pristine TiN(100), reaction [C6H6N]* + Zr(NMe2)4 → NMe2* + [C6H6N]Zr(NMe2)3* (Zr(NMe2)4 = tetrakis(dimethylamido)zirconium) at a full inhibitor layer of aniline (bound by aniline → C6H6N* + ½ H2; 4.5 per nm²), less one molecule per cell,, slab cell with a surface area of 1.78 nm² | r²SCAN+rVV10 (remark: an unconfirmed saddle) | Bader charge of the reacting Ti atom at the transition state 1.91 e | Bader charge of the reacting Zr atom at the transition state 2.33 e